Simulation summary

P42/nmc tetragonal HfO2 containing 6.25% carbon on the metal sites, zero stress, one Hf30C2O64 special quasirandom structure (SQS); DFT-r2SCAN (remark: not checked against measurements; the tetragonal cell is distorted, and is tetragonal only on average); shortest edge of the pseudocubic cell: 5.058 Å; middle edge of the pseudocubic cell: 5.090 Å; longest edge of the pseudocubic cell: 5.206 Å
CoSi2 (#225), Cu_{i} diffusion; DFT-r2SCAN (remark: not checked against measurements; a lower, disordered structure isn't counted); migration barrier (in all three dimensions): 3.01 eV; solution energy at the highest saddle (against bulk Cu): 3.61 eV; energy of the true interstitial above the lowest form, where it takes a host atom's site: 0.32 eV; migration barrier as a true interstitial, never resting on a host atom's site: 4.16 eV
O interstitial at the asymmetric 70° (10 -6 -4 1)/(8 -6 -2 -9) grain boundary in hcp Ru, MLFF-screened site, rank 71 out of 137 counting from the most stable, areal solute concentration 0.99 atoms/nm²; RPBE (remark: not checked against measurements); segregation energy from its most stable site in bulk Ru (negative if bound): -0.99 eV
gaseous PtF3; PBE0-D3(BJ); dipole moment: 2.73 D; HOMO energy: -9.05 eV; theoretical HOMO-LUMO gap: 3.09 eV; zero-point energy: 15.2 kJ/mol; standard entropy at 298 K: 322 J/(mol K)
(NH2 + H)/Si(100)-(2×1) at one pair per dimer with all NH2 along the same edge of the row, reaction N-H* + Si2Cl6 → N-Si(SiCl3)Cl2* + HCl (first ligand exchange; SiCl3 = trichlorosilyl), 1.18 nm² surface cell; HSE06-D3(BJ)//r2SCAN+rVV10 (remark: its k-points omit Γ, so the gap may be too wide); theoretical gap of the thin slab with its surface states (before the step): 1.96 eV; highest occupied level of the slab (before the step, relative to vacuum): -4.82 eV; lowest unoccupied level of the slab (before the step, relative to vacuum): -2.85 eV; theoretical gap of the thin slab with its surface states (at the transition state): 2.03 eV; theoretical gap of the thin slab with its surface states (after the step, with any gaseous product gone): 1.99 eV; highest occupied level of the slab (after the step, with any gaseous product gone, relative to vacuum): -5.26 eV
amorphous In-Ga-Zn-O (In:Ga:Zn = 10:1:1), Zn atom (bonded to 4 O; 3.88 Å from the defect) at an O vacancy (charge +2; the missing O was bonded to 3 In; nearest metals In at 1.9 Å, In at 2.2 Å, In at 2.6 Å, In at 3.5 Å and In at 3.7 Å); LAK on r2SCAN geometries (remark: such values missed their lab check; a learned potential made the glass; the structure isn't a minimum in HSE06; includes a lasting rearrangement of the glass); quadrupole coupling C_Q of ⁶⁷Zn: 23.0 MHz
amorphous HfSiO4; r2SCAN on r2SCAN+rVV10 cells (remark: a learned potential made the glass); static dielectric constant: 8.70; electronic dielectric constant: 3.03
an isolated pair of neutral Be and Ge atoms, lowest electronic state found, relative to the separate atoms; scalar-relativistic PBE0 (remark: not checked against measurements); interaction energy (0.8 Å apart): 62.03 eV; interaction energy (0.9 Å apart): 40.56 eV; interaction energy (1 Å apart): 27.42 eV; interaction energy (1.1 Å apart): 18.91 eV; interaction energy (1.2 Å apart): 12.89 eV; interaction energy (1.3 Å apart): 8.530 eV
SiCl2N(CH3)2 on δ-Ni2Si(100), Ni-terminated, in the b < a < c axis setting; r2SCAN+rVV10//rev-vdW-DF2 (remark: the same calculation in rev-vdW-DF2 missed its lab check); formation energy (against CH4(g), NH3(g), SiH4(g), HCl(g) and H2(g)): -2.32 eV
wurtzite ZnO(0001) hydroxylated with 5.6 bridging OH per nm², after substitution of 1.8 OH per nm² by Cl, reaction OH(surface) + HCl(g) → Cl(surface) + H2O(g), surface unit cell of 1.08 nm²; rev-vdW-DF2//r2SCAN+rVV10 (remark: not checked against measurements; a rebuilt layer, which a real surface needn't reach; the polar slab has an unscreened field); mean reaction energy (from zero up to this coverage): -1.09 eV; mean reaction energy (from 0.9 per nm² up to this coverage): -1.05 eV
gas-phase reaction GeH3Br → GeH2Br + H; r2SCAN-D4//PBE0-D3(BJ); bond dissociation enthalpy at 298 K: 331.2 kJ/mol
the reaction Mo(PhEt)2* + O* → Mo(PhEt)* + cyclo[C(CH2CH3)CHCH(O)CHCHCH]* on Mo(111), PhEt: ethylbenzene; rev-vdW-DF2 (remark: this method missed its lab check; only an estimate, as no saddle converged; the top lies below the separated reactants or products); activation barrier from the separately adsorbed reactants: -0.01 eV
amorphous InGaZnO4 of low density (4.75 g/cm³), O atom (of those within 4 Å) whose 1s level changes most at an O vacancy (charge +2); r2SCAN with a full core hole (remark: such values missed their lab check; a learned potential made the glass; some sites include a lasting rearrangement of the glass); onset of the O K-edge absorption (where the cross-section reaches 0.25 Mb, with 1 eV broadening, calibrated to ZnO's measured peak, mean over 15 sites): 531.62 eV; onset of the O K-edge absorption (where the cross-section reaches 0.25 Mb, with 1 eV broadening, calibrated to ZnO's measured peak, lowest of 15 sites): 529.89 eV; onset of the O K-edge absorption (where the cross-section reaches 0.25 Mb, with 1 eV broadening, calibrated to ZnO's measured peak, highest of 15 sites): 532.42 eV; scatter (1σ) of the onset of the O K-edge absorption (over 15 sites): 0.72 eV; centroid of the O K-edge absorption (over 528 to 548 eV, with 1 eV broadening, calibrated to ZnO's measured peak, mean over 15 sites): 538.48 eV; centroid of the O K-edge absorption (over 528 to 548 eV, with 1 eV broadening, calibrated to ZnO's measured peak, lowest of 15 sites): 538.09 eV
Pd2Si (#189), substrate-free layer, 0.32 nm thick, parallel to the (11-20) plane, asymmetric slab of 5 atomic layers, Pd-terminated top surface cut 0.44 Å above the next Pd plane, T = 300 K, transport along [1-100]; PBEsol + non-self-consistent spin-orbit coupling on rescaled r2SCAN geometries (remark: not checked against measurements); ballistic conductance per width (Fermi level shifted by -0.2 eV): 1.58 G₀/nm; ballistic conductance per width (Fermi level shifted by -0.1 eV): 1.49 G₀/nm; ballistic conductance per width (Fermi level shifted by +0.1 eV): 2.26 G₀/nm; ballistic conductance per width (Fermi level shifted by +0.2 eV): 2.59 G₀/nm
HF adsorbed at 0.6 nm⁻² on hydroxylated bixbyite In2O3(111) bearing 3.4 bridge-bonded OH per nm², reaction HF(g) → HF(surface, split or whole), surface unit cell of 1.78 nm²; HSE06//r2SCAN+rVV10 (remark: not checked against measurements); mean reaction energy (from zero up to this coverage): -1.38 eV
amorphous In-Ga-Zn oxide (In:Ga:Zn = 3:1:1), O atom (bonded to 2 In and 2 Zn; 2.82 Å from the defect) at an O vacancy (charge +2; the missing O was bonded to 1 In and 2 Ga; nearest metals Ga at 2.0 Å, In at 2.1 Å, Ga at 2.3 Å, Zn at 2.7 Å and In at 3.4 Å); DFT-r2SCAN (remark: not checked against measurements; a learned potential made the glass; without the cell's charged background, about 0.2 eV higher per unit of positive charge; with the core hole its sign may differ); initial-state O 1s binding-energy shift (relative to its element's mean in the defect-free film): 0.65 eV; initial-state O 1s binding-energy shift (relative to the same atom without the defect): 0.11 eV